First-principles data

r2SCAN+rVV10 run on Si(100)-(2×1), with one F on each dimer atom, etch step (*Ge)SiF3 → *GeF + SiF2(g) (SiF2 leaving; once the site has reacted with 2 F2; Ge in place of two of the site's Si neighbours), 1.18 nm² cell (remark: other bonds change too) finished: new germanium–fluorine bond length in the product = 1.77 Å
r2SCAN+rVV10 run on Si0.5Ge0.5(100)-2×1 capped with one H per dimer atom, etch step (*Ge)2(*SiH)GeF + HF(g) + H2O(g) → (*Ge)(*SiH)GeF2 + *GeH + H2O(g) (HF breaking the Ge-Ge back bond, with H2O as the proton's relay), surface unit cell of 1.22 nm² (remark: one random arrangement of the alloy) finished: new germanium–fluorine bond length in the product = 1.74 Å, new germanium–hydrogen bond length in the product = 1.54 Å
r2SCAN+rVV10 run on (110) surface of germanium with every outermost atom terminated by a single hydrogen atom, etch step (*Ge)(*GeH)2GeH + HF(g) → (*Ge)(*GeH)2GeF + H2(g) (HF replacing H), 1.36 nm² supercell finished: interatomic distance between the newly bonded Ge and F atoms in the product = 1.78 Å
r2SCAN+rVV10 run on β-Si3N4(0001) (NH2: 6.0 nm⁻², NH: 6.0 nm⁻²), etch step (*N)2(*NH)GeF + HF(g) → (*N)2GeF2···*NH2 (HF adding across the Ge-N back bond (to *NH); Ge in place of the reacting Si atom), 1.50 nm² supercell finished: interatomic distance between the newly bonded Ge and F atoms in the product = 1.84 Å, interatomic distance between the newly bonded N and H atoms in the product = 1.04 Å